GeSb4S7 [P2_1/m] / r²SCAN+rVV10 / distance to the next valence band: 0.05 eV